Computed values

compound & case & method & remark & density of states at the Fermi level in cation plane 1 [per eV per cation] & density of states at the Fermi level in cation plane 2 [per eV per cation] & density of states at the Fermi level in cation plane 3 [per eV per cation] & density of states at the Fermi level in cation plane 4 [per eV per cation] & density of states at the Fermi level in cation plane 5 [per eV per cation] & density of states at the Fermi level in cation plane 6 [per eV per cation] \\
\hline
ferroelectric orthorhombic (Pca2_1) Hf$_{0.5}$Zr$_{0.5}$O$_{2}$(111) sandwiched between short-circuited Ir(111) electrodes & 6 cation planes thick, ordered alloy, fcc Ir strained to fit the film, abrupt single-domain model, polarization counted from cubic fluorite, with 1/2 O added for each outermost cation at its top interface, polarized toward the top interface, planes counted from the interface that the polarization points away from & r²SCAN+rVV10 & not checked against measurements & 0.046 & 0.0027 & 0.00015 & 8.9e-05 & 0.0018 & 0.035 \\
short-circuited W(110)/Hf$_{0.5}$Zr$_{0.5}$O$_{2}$(001)/W(110) capacitor with a polar Pca2_1 film & 8 cation planes thick, ordered alloy, bcc W strained to fit the film, abrupt single-domain model, polarization counted from cubic fluorite, with V in place of all the outermost cations and 1/2 O added for each outermost cation at its top interface, polarized away from the top interface, planes counted from the interface that the polarization points away from & r²SCAN+rVV10 & not checked against measurements & 2.4 & 0.082 & 0.0033 & 0.00025 & 6.4e-05 & 0.00058 \\
short-circuited W(110)/HfO$_{2}$(001)/W(110) capacitor with a polar Pca2_1 film & 8 cation planes thick, bcc W strained to fit the film, abrupt single-domain model, polarization counted from cubic fluorite, polarized from bottom to top, with one O moved from the film's outermost layer into the electrode at the top interface, one per 79 Å², neutral cell, planes counted from the interface that the polarization points away from & r²SCAN+rVV10 & not checked against measurements & 0.093 & 0.0049 & 0.00025 & 1.8e-05 & 4.4e-05 & 0.00067 \\
metal-ferroelectric-metal stack of (001)-oriented P4mm PbZr$_{0.5}$Ti$_{0.5}$O$_{3}$ and Ir(001) electrodes at zero bias & 16 cation planes thick, ending in (Zr,Ti)O2 below and PbO above, ordered alloy, fcc Ir strained to fit the film, abrupt single-domain model, polarized toward the top interface, planes counted from the interface that the polarization points away from & r²SCAN+rVV10 & not checked against measurements & 0.071 & 0.0028 & 0.00078 & 0.00010 & 1.8e-05 & 6.7e-06 \\
metal-ferroelectric-metal stack of (001)-oriented P4mm PbTiO$_{3}$ and Ir(001) electrodes at zero bias & film of 16 cation layers, bottom termination TiO$_{2}$, top termination PbO, face-centred cubic Ir electrodes matched to the film lattice, ideal abrupt interfaces, single-domain, P directed away from the bottom interface, planes numbered from the bottom interface & r²SCAN+rVV10 & not checked against measurements & 0.095 & 0.0031 & 0.0013 & 0.00012 & 3.8e-05 & 6.3e-06 \\
wurtzite-phase Al$_{0.67}$Sc$_{0.33}$N(0001) layer between two platinum (111) contacts held at the same potential & 8 cation planes thick, ordered alloy with zigzag chains of the rarer cation, fcc Pt strained to fit the film, abrupt single-domain model, polarized from bottom to top, with one N vacancy in the layer of cation plane 5 from the bottom, one per 55 Å², neutral cell, planes counted from the interface that the polarization points away from & r²SCAN+rVV10 & not checked against measurements & 0.020 & 0.0033 & 0.00038 & 9.1e-05 & 0.00022 & 0.00052 \\
wurtzite-phase Al$_{0.86}$B$_{0.14}$N(0001) layer between two tungsten (111) contacts held at the same potential & 8 cation planes thick, ordered alloy with zigzag chains of the rarer cation, bcc W strained to fit the film, abrupt single-domain model, planes counted from the interface that the polarization points away from & r²SCAN+rVV10 & not checked against measurements & 0.0073 & 0.00066 & 7.7e-05 & 1.2e-05 & 6.2e-05 & 0.00038 \\
a shorted capacitor of tetragonal (P4mm) PbZr0.5Ti0.5O3 (001) between Au(001) electrodes & 16 cation planes thick, ending in (Zr,Ti)O2 below and PbO above, ordered alloy, fcc Au strained to fit the film, abrupt single-domain model, polarized toward the top interface, planes counted from the interface that the polarization points away from & r²SCAN+rVV10 & not checked against measurements & 0.0098 & 0.0029 & 0.00060 & 5.3e-05 & 2.2e-05 & 1.2e-06 \\